DFT (PBEsol) run on intermetallic Ba3Mg2Zn (No. 123) finished: bulk modulus B = 20 GPa
PET-OMat-S (machine-learned potential) run on NiVO4 (C2/c) finished: bulk modulus B = 60 GPa
DFT (PBEsol) run on CsNaPo (No. 129) finished: bulk modulus B = 15 GPa
PET-OMat-S (machine-learned potential) run on intermetallic HfSc5Rh4In6 (No. 38) finished: bulk modulus B = 92 GPa